First-principles data

Measurements on unstrained CoFe (CuZn type, Pm-3m) find a saturation moment per atom of 2.35 μB (0 K, ordered state). CoFe (Pm3̄m, No. 221) (uniaxial [111] strain of +1%) was studied in PBEsol, where its total magnetic moment per atom equals 2.22 μ_B/atom.